- AuC2SbTi4 in #187: r2SCAN E_f -0.78 eV atom⁻¹
- La2Se3 in #11, (100) surface plane, 8.2 Å thick layer: PBEsol E_vac − E_CBM 3.86 eV
- CaPdF5 in C2/c, O substituting for F (site 1 of 3), 5% O: PBEsol (remark: doubtful) theoretical largest spacing between adjacent energy levels near the Fermi level 0.557 eV
- AlC2SiTi4 in #187: vdW-DF-cx average DOS within approximately ±0.4 eV of the Fermi level 0.401 states/eV per atom